We ran LAK on r2SCAN geometries on an O atom (bonded to 1 In, 1 Ga and 1 Zn; to 1 In, 1 Ga and 2 Zn without the defect; 2.56 Å from the defect) at interstitial H (charge -1; as a hydroxyl; nearest metals Zn at 2.4 Å, Zn at 2.5 Å, In at 2.6 Å, Zn at 3.0 Å and Ga at 3.4 Å) in amorphous-phase InGaZnO4 (remark: such values missed their lab check; a learned potential made the glass; metals trap two of the electrons, and in HSE06 such forms are almost never as stable as charge +1) and found that its ¹⁷O quadrupolar coupling constant C_Q is 4.99 MHz.